DFT results

the gas-phase oxidative addition Ir(acac) + CH4 → IrH(acac)(CH3), acac: acetylacetonate / ωB97X-D3(BJ) / Hirshfeld charge q_Ir in reactant 1: 0.05 e / separation between the C and H atoms of the second reactant's reacting bond: 1.10 Å / Mayer bond index for the C-H bond that reacts in the second reactant: 1.00 / C Hirshfeld charge (reactant 2): -0.17 e